Relaxed structures from a DFT study of an O vacancy near the interface of SiO2 on Si0.75Ge0.25(001) strained to Si

They can include metastable forms and reference structures, such as a clean host or a free molecule. Learned potentials proposed many of the starting structures, and made any amorphous part.

A reaction's end (FGe20H7O68Si113), relaxed in r2SCAN:
209
Lattice="10.8886 0 0 0 10.8886 0 0.5327 0.1803 30.2467" pbc="T T T"
O 2.832 8.233 0.192
O 8.36 2.759 0.284
Si 1.298 1.29 0.737
Si 4.383 4.167 0.715
Si 1.677 7.145 0.653
Si 9.159 9.146 0.738
Si 3.939 9.362 0.678
Si 7.257 1.653 0.823
Si 7.471 7.413 0.758
Si 9.497 3.801 0.88
Si 2.801 5.453 1.91
Si 2.831 0.067 2.019
Si 8.347 5.56 1.966
Si 0.097 8.248 1.989
Si 5.597 8.226 1.95
Si 5.687 2.828 2.11
Si 8.293 10.883 2.095
Si 0.062 2.602 2.221
Si 4.217 6.808 3.284
Si 4.226 1.432 3.354
Si 1.501 4.083 3.351
Si 7.023 4.201 3.421
Si 9.709 6.836 3.386
Si 1.471 9.58 3.376
Si 6.862 9.575 3.41
Si 9.61 1.285 3.544
Si 2.881 2.778 4.732
Si 2.873 8.191 4.671
Si 8.299 8.208 4.714
Ge 5.515 0.034 4.797
Si 8.312 2.774 4.791
Ge 0.132 5.425 4.771
Ge 5.543 5.477 4.762
Ge 0.119 10.834 4.867
Ge 1.536 6.841 6.132
Si 4.158 9.515 6.147
Ge 1.521 1.409 6.159
Ge 6.932 1.42 6.179
Si 4.198 4.094 6.162
Si 9.662 4.071 6.188
Ge 6.949 6.864 6.153
Si 9.606 9.483 6.2
Si 5.542 2.759 7.547
Si 2.865 5.449 7.539
Si 8.296 5.439 7.517
Si 5.541 8.203 7.53
Si 10.997 8.151 7.529
Si 2.841 10.88 7.531
Si 8.286 10.889 7.545
Si 11.013 2.731 7.558
Si 4.179 1.382 8.867
Si 9.635 1.367 8.906
Si 1.511 4.068 8.89
Si 6.944 4.084 8.883
Si 4.201 6.83 8.898
Si 9.642 6.79 8.877
Si 1.471 9.512 8.872
Si 6.911 9.537 8.894
Si 8.283 8.156 10.215
Si 2.87 2.729 10.265
Si 8.289 2.74 10.266
Ge 5.56 5.425 10.269
Ge 10.986 5.391 10.255
Si 2.837 8.191 10.251
Ge 10.985 10.848 10.277
Ge 5.514 10.905 10.26
Ge 1.498 6.779 11.638
Si 9.591 9.464 11.632
Ge 1.517 1.352 11.663
Ge 6.888 1.411 11.676
Si 9.64 4.043 11.681
Si 4.213 4.055 11.677
Ge 6.959 6.808 11.674
Si 4.146 9.554 11.653
Si 11.009 2.688 13.024
Si 2.881 5.413 13.027
Si 10.929 8.079 12.979
Si 5.521 8.204 12.956
Si 8.219 10.824 12.958
Si 5.53 2.758 13.137
Si 8.311 5.398 13.067
Si 2.837 10.876 13.108
Si 9.588 1.274 14.259
Si 4.209 6.87 14.33
Si 1.404 9.4 14.296
Si 6.858 9.505 14.347
Si 1.532 4.025 14.357
Si 9.636 6.76 14.448
Si 4.172 1.383 14.516
Si 6.963 4.103 14.486
Si 10.881 10.709 15.568
Si 8.352 2.628 15.723
Si 2.773 8.133 15.706
Si 8.251 8.2 15.699
Ge 11.071 5.367 15.769
Ge 5.701 5.707 15.759
Ge 5.555 10.853 15.838
Si 3.006 2.938 15.877
O 1.083 0.791 16.314
Si 10.108 3.562 16.961
Si 4.161 4.565 17.02
Si 9.389 9.691 17.043
Si 7.258 1.069 17.093
Si 1.768 6.525 17.099
Si 3.955 9.58 17.091
Ge 6.872 7.172 17.325
Si 0.832 1.949 17.419
O 2.334 2.576 17.389
O 2.991 5.562 17.617
O 8.346 10.838 17.605
H 3.045 10.527 17.79
O 4.948 3.879 18.267
O 6.66 1.834 18.402
H 9.835 3.956 18.356
O 1.02 7.103 18.424
O 9.938 8.88 18.359
O 7.576 4.284 18.631
Si 5.36 8.55 18.607
O 0.354 1.213 18.776
Si 6.301 3.316 18.938
Si 7.914 5.855 18.989
Si 10.546 7.589 19.137
O 9.467 6.356 19.164
O 6.008 9.839 19.42
O 4.781 7.563 19.79
Si 10.981 1.233 20.367
O 7.191 5.947 20.428
O 5.959 3.184 20.506
O 10.971 8.079 20.621
O 9.391 1.236 20.741
O 4.698 0.877 20.859
O 0.783 2.576 20.918
Si 5.677 10.482 20.88
O 0.696 10.723 20.946
O 3.361 3.085 21.13
Si 4.803 2.419 21.348
Si 4.631 7.758 21.401
O 7.051 11.008 21.529
Si 10.879 9.392 21.565
O 1.662 4.996 21.658
O 4.934 9.318 21.741
Si 8.616 0.286 21.816
Si 1.897 3.376 21.767
O 3.124 7.316 21.791
O 9.301 9.71 21.764
Si 7.035 6.001 22.015
O 5.703 6.881 22.259
F 8.365 6.72 22.473
Si 2.381 6.114 22.587
O 6.979 4.606 22.822
O 5.269 2.558 22.895
O 0.688 9.12 22.987
O 8.806 0.911 23.287
O 1.735 2.811 23.269
O 3.554 5.319 23.373
O 1.342 6.702 23.672
Si 6.236 3.514 23.776
H 2.139 3.265 24.015
Si 0.622 8.055 24.197
H 7.439 7.346 24.427
O 7.263 2.575 24.589
O 9.983 7.747 24.571
Si 8.158 1.233 24.723
O 5.382 4.321 24.889
Si 4.01 5.162 24.907
O 7.29 10.835 25.226
Si 8.6 7.395 25.306
O 1.374 8.636 25.491
O 2.806 4.294 25.572
O 4.21 6.611 25.58
O 9.369 1.539 25.744
O 8.751 5.918 25.974
O 5.654 8.835 26.017
H 2.807 10.653 26.017
Si 7.026 9.664 26.325
O 0.767 2.796 26.36
O 8.253 8.597 26.364
Si 2.176 9.474 26.619
Si 4.662 7.722 26.671
Si 2.022 3.684 26.845
Si 10.198 2.299 26.891
O 3.34 8.487 27.215
O 9.395 3.646 27.327
Si 8.962 5.209 27.407
O 3.046 2.734 27.651
O 5.205 4.267 27.713
O 1.569 4.922 27.767
O 5.452 6.918 27.846
O 1.146 9.966 27.774
O 6.918 10.368 27.767
O 5.293 1.555 28.018
O 10.427 1.22 28.084
O 7.571 5.302 28.209
O 10.113 6.075 28.172
Si 4.501 2.927 28.314
Si 5.994 5.507 28.426
Si 6.09 0.38 28.804
Si 11.078 10.79 28.789
Si 0.598 5.578 28.872
O 9.952 9.791 29.407
O 1.42 6.78 29.563
H 7.706 7.367 29.572
O 5.06 10.305 29.597
O 7.145 1.102 29.772
O 4.388 3.196 29.906
O 11.051 4.442 29.932
H 2.353 2.442 30.026
O 5.715 5.447 30.025
O 1.015 0.356 30.099

A reaction's end (FGe20H7O68Si113), relaxed in r2SCAN:
209
Lattice="10.8886 0 0 0 10.8886 0 0.5327 0.1803 30.2467" pbc="T T T"
O 2.802 8.184 0.103
O 8.309 2.694 0.227
Si 1.635 7.093 0.544
Si 4.402 4.095 0.6
Si 3.937 9.298 0.572
Si 1.266 1.274 0.684
Si 7.237 1.538 0.727
Si 9.417 3.778 0.8
Si 7.441 7.363 0.757
Si 9.118 9.096 0.753
Si 2.805 5.409 1.803
Si 2.829 0.029 1.922
Si 0.092 8.194 1.941
Si 5.566 8.198 1.924
Si 5.677 2.753 2.025
Si 8.312 5.512 1.961
Si 0.042 2.621 2.143
Si 8.277 10.846 2.092
Si 4.192 6.767 3.235
Si 4.208 1.393 3.299
Si 1.499 4.075 3.294
Si 1.474 9.548 3.312
Si 6.991 4.135 3.381
Si 9.7 6.8 3.36
Si 6.838 9.546 3.398
Si 9.614 1.285 3.494
Si 2.87 8.171 4.636
Si 2.874 2.758 4.687
Ge 0.144 5.412 4.748
Ge 5.529 5.442 4.724
Si 8.296 8.185 4.696
Si 8.313 2.755 4.769
Ge 0.13 10.823 4.813
Ge 5.501 10.911 4.779
Ge 1.522 1.395 6.136
Si 4.191 4.075 6.143
Ge 1.539 6.836 6.121
Ge 6.945 6.835 6.132
Si 4.154 9.497 6.132
Ge 6.933 1.409 6.166
Si 9.666 4.06 6.17
Si 9.616 9.48 6.173
Si 5.555 2.761 7.543
Si 2.876 5.449 7.534
Si 8.31 5.433 7.516
Si 5.551 8.194 7.521
Si 11.01 8.16 7.524
Si 2.849 10.877 7.526
Si 8.301 10.889 7.538
Si 0.133 2.728 7.551
Si 4.194 1.385 8.869
Si 9.646 1.373 8.916
Si 1.522 4.073 8.892
Si 6.957 4.087 8.901
Si 4.214 6.832 8.91
Si 9.66 6.797 8.879
Si 1.484 9.519 8.889
Si 6.926 9.537 8.892
Si 8.308 8.17 10.224
Si 2.895 2.746 10.274
Si 8.312 2.752 10.298
Ge 5.585 5.445 10.3
Ge 11.018 5.413 10.274
Si 2.864 8.208 10.278
Ge 5.537 10.917 10.272
Ge 11.006 10.868 10.303
Ge 1.549 1.379 11.69
Ge 6.904 1.421 11.714
Si 4.233 4.071 11.706
Si 9.672 4.073 11.712
Ge 1.532 6.8 11.683
Ge 6.991 6.843 11.708
Si 9.609 9.479 11.657
Si 4.181 9.576 11.693
Si 10.96 8.117 13.021
Si 5.576 8.253 13.015
Si 8.237 10.83 13.004
Si 11.061 2.733 13.061
Si 2.935 5.444 13.085
Si 8.355 5.445 13.109
Si 5.552 2.788 13.183
Si 2.879 10.917 13.151
Si 9.626 1.299 14.259
Si 1.443 9.444 14.338
Si 1.58 4.071 14.428
Si 4.296 6.9 14.395
Si 6.996 4.151 14.519
Si 9.672 6.815 14.514
Si 6.894 9.541 14.463
Si 4.203 1.426 14.595
Si 10.921 10.774 15.604
Si 8.395 2.663 15.709
Si 2.83 8.168 15.726
Ge 11.115 5.427 15.837
Si 8.305 8.236 15.829
Ge 5.81 5.766 15.876
Si 3.052 2.995 15.976
Ge 5.594 10.926 15.961
O 1.093 0.922 16.308
Si 10.087 3.639 16.997
Si 4.246 4.627 17.113
Si 1.839 6.587 17.149
Si 9.446 9.783 17.118
Si 7.328 1.195 17.187
Si 3.982 9.589 17.158
Si 0.826 2.03 17.462
O 2.333 2.65 17.473
Ge 7.011 7.193 17.559
O 3.061 5.628 17.683
O 8.395 10.93 17.681
H 3.048 10.508 17.869
H 9.63 4.017 18.348
O 5.077 4.027 18.382
O 10.022 8.988 18.435
O 6.872 2.076 18.489
O 1.134 7.234 18.467
Si 5.417 8.572 18.667
O 11.217 1.219 18.775
Si 6.373 3.465 19.16
Si 10.677 7.718 19.211
O 7.59 4.54 19.274
O 9.639 6.463 19.299
Si 8.06 6.088 19.527
O 5.946 9.921 19.478
O 4.998 7.533 19.889
Si 10.931 1.321 20.36
O 5.872 3.159 20.649
O 9.339 1.291 20.725
O 11.111 8.232 20.682
O 0.689 2.713 20.831
O 4.62 0.868 21.021
Si 5.644 10.518 20.951
O 0.698 10.882 21.038
O 7.831 6.396 21.131
O 3.268 3.061 21.246
Si 4.715 2.423 21.487
Si 4.714 7.717 21.475
O 7.029 0.14 21.57
O 1.62 5.071 21.593
Si 10.917 9.526 21.632
O 3.183 7.287 21.731
Si 8.596 0.346 21.824
Si 1.78 3.45 21.761
O 4.937 9.313 21.819
O 9.315 9.783 21.782
Si 2.387 6.137 22.543
O 5.706 6.906 22.461
Si 7.186 6.226 22.643
O 5.214 2.585 23.018
O 7.013 4.631 22.979
O 0.681 9.243 23.068
H 3.974 9.502 23.234
O 8.756 1.004 23.282
O 1.465 2.921 23.251
O 3.496 5.254 23.331
O 1.395 6.776 23.631
Si 6.209 3.537 23.881
H 1.914 3.3 24.015
F 3.43 9.277 23.968
Si 0.541 8.046 24.143
O 9.885 7.58 24.161
Si 8.075 1.206 24.728
O 7.2 2.568 24.706
Si 8.434 7.087 24.66
O 5.316 4.367 24.943
Si 3.893 5.118 24.884
O 7.149 10.794 25.083
O 2.704 4.202 25.515
O 3.997 6.573 25.547
O 8.649 5.768 25.62
O 7.844 8.304 25.61
O 1.01 8.532 25.6
O 9.292 1.398 25.774
H 2.548 10.556 25.944
O 5.382 8.842 25.986
Si 6.854 9.523 26.064
O 0.719 2.693 26.395
Si 4.449 7.681 26.637
Si 1.95 9.4 26.606
Si 2.012 3.559 26.832
Si 10.112 2.243 26.876
Si 8.916 5.204 27.123
O 9.287 3.617 27.167
O 3.115 8.408 27.196
O 3.113 2.612 27.539
O 5.282 4.142 27.634
O 6.971 10.159 27.572
O 1.617 4.779 27.808
O 10.159 6.027 27.803
O 5.281 6.84 27.768
O 1.009 9.961 27.803
O 5.376 1.424 27.937
O 7.555 5.44 27.963
O 10.304 1.228 28.133
Si 4.568 2.8 28.22
Si 5.977 5.466 28.291
Si 6.18 0.197 28.655
Si 0.531 5.55 28.722
Si 10.956 10.787 28.815
O 9.84 9.773 29.424
O 1.324 6.753 29.465
O 5.134 10.145 29.47
H 7.704 7.308 29.566
O 7.229 0.906 29.66
O 4.416 3.096 29.811
O 10.835 4.493 29.788
H 2.316 2.378 29.917
O 5.767 5.352 29.904
O 0.902 0.342 30.125

A reaction's end (FGe20H7O68Si113), relaxed in r2SCAN:
209
Lattice="10.8886 0 0 0 10.8886 0 0.5327 0.1803 30.2467" pbc="T T T"
O 2.851 8.238 0.191
O 8.381 2.767 0.282
Si 1.304 1.287 0.736
Si 4.391 4.176 0.704
Si 1.699 7.152 0.662
Si 9.165 9.147 0.74
Si 3.959 9.367 0.678
Si 7.27 1.665 0.815
Si 7.48 7.412 0.76
Si 9.523 3.795 0.895
Si 2.816 5.458 1.915
Si 2.843 0.07 2.015
Si 8.365 5.561 1.965
Si 5.609 8.228 1.955
Si 0.109 8.255 1.987
Si 5.698 2.839 2.101
Si 8.298 10.889 2.091
Si 0.076 2.592 2.236
Si 4.236 1.442 3.347
Si 4.229 6.813 3.289
Si 1.512 4.086 3.354
Si 7.035 4.206 3.418
Si 9.72 6.844 3.386
Si 1.482 9.586 3.375
Si 6.871 9.581 3.411
Si 9.614 1.282 3.55
Si 2.892 2.784 4.732
Si 2.881 8.196 4.672
Si 8.309 8.215 4.714
Ge 5.521 0.043 4.794
Si 8.319 2.779 4.791
Ge 0.142 5.431 4.77
Ge 5.556 5.482 4.763
Ge 0.129 10.835 4.869
Ge 1.544 6.848 6.133
Si 4.164 9.524 6.145
Ge 1.528 1.417 6.157
Ge 6.937 1.427 6.179
Si 4.208 4.101 6.162
Si 9.668 4.079 6.186
Ge 6.958 6.873 6.153
Si 9.615 9.487 6.203
Si 5.549 2.766 7.548
Si 8.303 5.447 7.517
Si 2.873 5.457 7.538
Si 5.548 8.213 7.528
Si 11.004 8.157 7.531
Si 2.847 10.888 7.53
Si 8.293 10.897 7.545
Si 11.019 2.739 7.556
Si 4.184 1.391 8.866
Si 9.64 1.377 8.905
Si 1.517 4.077 8.888
Si 6.949 4.093 8.883
Si 4.207 6.84 8.897
Si 9.648 6.798 8.877
Si 1.477 9.521 8.872
Si 6.916 9.547 8.892
Si 8.288 8.165 10.213
Si 2.875 2.739 10.264
Si 8.294 2.75 10.266
Ge 5.565 5.436 10.269
Ge 10.992 5.4 10.254
Si 2.842 8.201 10.251
Ge 5.519 10.915 10.258
Ge 10.99 10.859 10.276
Ge 1.501 6.789 11.638
Si 9.594 9.475 11.629
Ge 1.52 1.365 11.662
Ge 6.89 1.423 11.674
Si 4.216 4.067 11.675
Si 9.645 4.054 11.681
Ge 6.963 6.82 11.674
Si 4.151 9.565 11.653
Si 11.013 2.701 13.024
Si 2.884 5.424 13.026
Si 10.93 8.09 12.977
Si 5.525 8.217 12.955
Si 8.221 10.836 12.954
Si 5.532 2.772 13.134
Si 8.315 5.411 13.067
Si 2.84 10.888 13.107
Si 9.589 1.286 14.254
Si 4.213 6.883 14.327
Si 1.406 9.412 14.291
Si 6.862 9.519 14.346
Si 1.533 4.039 14.36
Si 9.636 6.775 14.45
Si 4.173 1.399 14.514
Si 6.964 4.116 14.483
Si 10.881 10.721 15.562
Si 8.354 2.642 15.718
Si 2.776 8.148 15.7
Si 8.249 8.213 15.703
Ge 11.073 5.384 15.771
Ge 5.704 5.721 15.758
Ge 5.559 10.871 15.833
Si 3.006 2.95 15.88
O 1.083 0.809 16.302
Si 10.107 3.578 16.958
Si 4.162 4.58 17.019
Si 9.391 9.707 17.042
Si 7.261 1.087 17.09
Si 1.773 6.544 17.098
Si 3.955 9.601 17.078
Ge 6.869 7.185 17.329
Si 0.828 1.961 17.412
O 2.331 2.586 17.391
O 2.993 5.577 17.615
O 8.348 10.854 17.602
H 3.041 10.55 17.772
O 4.952 3.897 18.264
O 6.666 1.855 18.397
H 9.828 3.964 18.354
O 1.031 7.13 18.424
O 9.945 8.902 18.36
O 7.577 4.307 18.649
Si 5.345 8.563 18.599
O 0.337 1.215 18.761
Si 6.303 3.335 18.94
Si 7.914 5.88 19.002
O 9.478 6.37 19.145
Si 10.549 7.606 19.131
O 5.999 9.844 19.421
O 4.732 7.579 19.765
Si 10.964 1.238 20.352
O 7.213 6.003 20.44
O 5.951 3.19 20.502
O 10.957 8.087 20.625
O 9.375 1.234 20.732
O 4.692 0.882 20.863
O 0.767 2.579 20.899
Si 5.661 10.48 20.883
O 0.688 10.732 20.934
O 3.348 3.086 21.122
Si 4.795 2.428 21.344
Si 4.59 7.754 21.381
O 7.038 10.996 21.539
O 1.637 4.997 21.62
Si 10.874 9.408 21.56
Si 1.881 3.38 21.746
O 4.906 9.314 21.729
Si 8.601 0.293 21.817
O 3.072 7.332 21.772
O 9.297 9.72 21.775
Si 7.053 6.071 22.046
O 5.634 6.85 22.223
H 8.247 6.784 22.474
Si 2.337 6.12 22.556
O 6.987 4.63 22.807
O 5.261 2.58 22.889
O 0.683 9.14 22.988
O 8.792 0.934 23.284
O 1.708 2.826 23.253
O 3.497 5.328 23.361
O 1.266 6.691 23.628
Si 6.232 3.55 23.755
H 2.129 3.274 23.993
Si 0.545 8.037 24.155
O 9.859 7.75 24.402
F 7.287 7.157 24.506
O 7.247 2.604 24.584
Si 8.139 1.263 24.717
O 5.364 4.352 24.863
Si 3.987 5.182 24.884
O 7.272 10.859 25.214
Si 8.618 7.378 25.339
O 4.184 6.638 25.544
O 1.205 8.547 25.53
O 2.797 4.308 25.572
O 9.344 1.566 25.749
H 2.671 10.583 25.868
O 8.905 5.948 26.017
O 5.621 8.876 26.039
O 8.235 8.611 26.317
Si 7.005 9.69 26.31
O 0.753 2.804 26.356
Si 4.625 7.74 26.646
Si 2.085 9.436 26.569
Si 2.008 3.696 26.839
Si 10.186 2.309 26.897
O 3.281 8.49 27.161
O 9.396 3.655 27.366
Si 8.98 5.218 27.456
O 3.028 2.748 27.654
O 5.191 4.268 27.698
O 1.535 4.936 27.751
O 5.396 6.928 27.829
O 1.119 9.976 27.755
O 6.938 10.388 27.758
O 5.279 1.555 28.015
O 10.414 1.225 28.085
O 7.539 5.346 28.147
Si 4.489 2.931 28.307
O 10.089 6.068 28.292
Si 5.963 5.523 28.399
Si 6.1 0.392 28.797
Si 11.069 10.798 28.786
Si 0.613 5.571 28.909
O 9.948 9.796 29.409
O 1.453 6.774 29.571
H 7.708 7.369 29.575
O 5.088 10.304 29.597
O 7.154 1.129 29.755
O 4.389 3.204 29.901
H 2.359 2.445 30.033
O 11.115 4.42 29.97
O 5.713 5.456 30.003
O 1.02 0.36 30.088
